DFT results

At the r²SCAN+rVV10 level, a metal-ferroelectric-metal stack of (001)-oriented P4mm PbZr0.5Ti0.5O3 and Cu(001) electrodes at zero bias (16 cation planes thick, ending in (Zr,Ti)O2 below and PbO above, ordered alloy, fcc Cu strained to fit the film, single domain, polarized away from the top interface, planes counted from the interface that the polarization points away from) (remark: not checked against measurements; an interface reacted) shows a mean cation Bader charge in cation plane 13 of 1.40 e, a mean cation Bader charge in cation plane 14 of 2.46 e, a mean cation Bader charge in cation plane 15 of 1.39 e and a mean cation Bader charge in cation plane 16 of 2.27 e.
According to r²SCAN+rVV10, a metal-ferroelectric-metal stack of (001)-oriented P4mm PbZr0.5Ti0.5O3 and Ag(001) electrodes at zero bias (16 cation planes thick, ending in (Zr,Ti)O2 below and PbO above, ordered alloy, fcc Ag strained to fit the film, single domain, polarized toward the top interface, planes counted from the interface that the polarization points away from) (remark: not checked against measurements) has a mean cation Bader charge in cation plane 13 of 2.46 e, a mean cation Bader charge in cation plane 14 of 1.40 e, a mean cation Bader charge in cation plane 15 of 2.45 e and a mean cation Bader charge in cation plane 16 of 0.99 e.
According to r²SCAN+rVV10, a metal–ferroelectric–metal stack (P4mm KNbO3 (001) film, CoAl (001) electrodes with Co termination, short-circuited) (16 cation planes thick, ending in NbO2 below and KO above, CsCl-type CoAl strained to fit the film, abrupt single-domain model, polarized toward the top interface, reached by spontaneous reversal from the opposite polarity, planes counted from the interface that the polarization points away from) (remark: not checked against measurements) has a mean cation Bader charge in cation plane 13 of 2.86 e, a mean cation Bader charge in cation plane 14 of 0.83 e, a mean cation Bader charge in cation plane 15 of 2.80 e and a mean cation Bader charge in cation plane 16 of 0.77 e.